DFT results

Compound  Space group  Case  Theory  Remark  Result
SrCaPBr  R3m  -  r2SCAN  -  lowest q = 0 optical phonon frequency ν_opt (minus sign if imaginary) 72.15 1/cm; average κL at room temperature 1.911 W m⁻¹ K⁻¹; phonon thermal conductivity κph in the plane normal to c at room temperature 2.227 W m⁻¹ K⁻¹; c-axis lattice thermal conductivity at room temperature 1.280 W m⁻¹ K⁻¹; orientation-averaged phonon thermal conductivity at room temperature for isotopically pure material 1.925 W m⁻¹ K⁻¹
ordered Cd0.125Zn0.875S0.75Se0.25  P3m1  -  HSE06  -  effective mass of electrons 0.19 m0
pyrite-type GeN2  -  under 5 GPa  LDA  -  theoretical band gap Eg 2.65 eV
CdAl4As4Te  R3m  -  AM05  -  ΔEf -0.34 eV per atom
ordered Cd0.5Zn0.5S0.75Te0.25  R3m  -  HISS+SOC  -  theoretical band gap Eg 0.52 eV
YSc2In3Te6  C2/m  -  MACE-MPA-0 (machine-learned potential)  -  ΔEf -0.92 eV per atom
SrCa2CuN  P4/mmm  -  LAK  -  V/N 25.0 Å3/atom
HfTiCSb  P-6m2  in the unit cell of HfZrCSb  r2SCAN  -  ab-plane electron-phonon resistivity at room temperature 37.03 μΩ·cm; e-ph resistivity at room temperature (I ∥ c) 82.65 μΩ·cm; electron-phonon coupling constant λ 0.864; mean free path of electrons at room temperature 2.980 nm
Fe2NiZnC  P4/mmm  -  r2SCAN  -  calculated density 7.560 g/cm3; average distance from each atom to its closest neighbor 2.052 Å; mean interatomic distance between iron and its 2 nearest neighbouring atoms 1.895 Å; mean interatomic distance between nickel and its 2 nearest neighbouring atoms 1.894 Å
In3Ga2Al2P7  R3m  -  r2SCAN  -  V/N 22.6 Å3/atom
Li6Cl2IBr3  P1  -  PET-OMAD-S (machine-learned potential)  -  Hill shear modulus 6.17 GPa; polycrystalline Young's modulus (Hill) 16.85 GPa; maximum zone-centre phonon frequency ω_max of the modelled cell 373.9 1/cm; formation energy referenced to the Imm2 phases of Li3ClI2 and Li3ClBr2 2.725 meV per atom; ν_VRH 0.365; speed of sound (longitudinal, polycrystalline) 3.238 km s⁻¹
AgAl3  C2/c  -  r2SCAN  -  electron-phonon coupling constant λ 0.454; mean free path of electrons at room temperature 12.24 nm
Ag2GeTeO6  R3  -  LDA  doubtful: it includes the strain energy of another functional's geometry  ΔEf -1.17 eV per atom
ordered In0.25Al0.75Sb  P3m1  -  r2SCAN  without LO-TO splitting  top zone-centre optical mode 325 1/cm
RuGe2  I4/mcm  -  PBEsol  -  electronic density of states near the Fermi level (within about 0.4 eV) 0.533 states/eV per atom; Hill shear modulus 81.86 GPa; polycrystalline Young's modulus (Hill) 211.9 GPa; c11 290.9 GPa; c12 114.6 GPa; c13 108.3 GPa
delafossite RhPdO2  -  -  PBEsol  -  V/N 11.8 Å3/atom
ordered Mg0.5Cd0.5SiAs2  I-4  -  PET-OMAD-S (machine-learned potential)  -  ΔEf -0.19 eV per atom
CaInSCl  R3m  -  r2SCAN+rVV10  -  theoretical band gap Eg 2.53 eV
ZrTa3Si4Te4  I4mm  -  HSE06+D3(BJ)  -  V/N 19.7 Å3/atom
BaSb2O4  R-3m  -  optB88-vdW  -  V/N 20.5 Å3/atom
ordered Mg0.25Hg0.75S0.5Te0.5  Amm2  -  HISS  -  V/N 29.3 Å3/atom
ZrCoAl5  P4/mmm  -  PBEsol  -  lowest q = 0 optical phonon frequency ν_opt (minus sign if imaginary) 171.5 1/cm; ab-plane electron-phonon resistivity at room temperature 8.256 μΩ·cm; e-ph resistivity at room temperature (I ∥ c) 14.59 μΩ·cm; electron-phonon coupling constant λ 0.198; mean free path of electrons at room temperature 16.43 nm
YPtAl  P-62m  -  r2SCAN  doubtful: the average over energy may be far from the value at the Fermi level itself, and can even change the other way  electronic density of states near the Fermi level (within about 0.2 eV) 0.580 states/eV per atom
Sc3Pd2Cu  P4/mmm  -  PBEsol+DMFT  -  theoretical band gap Eg 0.00 eV